Computed values

## bismuth palladium tantalum oxide Bi₃PdTa₁₂O₃₆ (P1)
HSEsol results
ρ: 8.84 g/cm³
ΔE vs. competing phases: 58 meV/atom

## Ti4V3Mn5 (Amm2)
DFT-r2SCAN results
ρ: 6.04 g/cm³
ΔE vs. competing phases: 24 meV/atom
E_coh per atom: 4.21 eV atom⁻¹
density of states at the Fermi level: 0.48 per eV per atom

## strontium gallium nitride Sr₃Ga₃N₅ (C2/c)
DFT-r2SCAN results
ρ: 5.23 g/cm³
ΔE vs. competing phases: 23 meV/atom
E_coh per atom: 4.19 eV atom⁻¹
lab value: Sr3Ga3N5 (triclinic, P-1): density 5.322 g/cm³ (X-ray density)

## YTl₂ intermetallic (Cmmm)
DFT-r2SCAN results
ρ: 10.32 g/cm³
ΔE vs. competing phases: 5 meV/atom
E_coh per atom: 3.13 eV atom⁻¹
density of states at the Fermi level: 0.46 per eV per atom